Simulation summary

formula & system & theory & remark & Ga 1s binding energy shift in the initial-state approximation, relative to the Ga mean in the pristine film [eV] & ΔE$_{B}$(Ga 1s, initial state) with respect to the same site in the defect-free cell [eV] \\
\hline
amorphous In-Ga-Zn oxide (In:Ga:Zn = 4:2:3) & Ga atom (bonded to 4 O; 3.69 Å from the defect) at an O vacancy with one H 2.2 Å away (charge -1; as H on metal; the missing O was bonded to 2 In and 2 Ga; the metals nearest to the vacant site are In at 1.5 Å, Zn at 1.7 Å, In at 2.3 Å, Ga at 2.8 Å and Ga at 3.7 Å) & DFT-r2SCAN & not checked against measurements; a learned potential made the glass; metals trap two of the electrons, and in HSE06 such forms are almost never as stable as charge +1; without the cell's charged background, about 0.2 eV higher per unit of positive charge; with the core hole its sign may differ & 0.06 & 0.01 \\